Computed values

When Zn(OH)F [Pnma] is calculated with HSE06 hybrid DFT, the computed E_g (direct) is 4.82 eV.

We ran DFT (PBEsol) on AlReTi [I4mm] and found that its ρ_calc is 9.68 g/cm^3 and its electronic density of states at the Fermi level N(E_F) is 0.14 per eV per atom.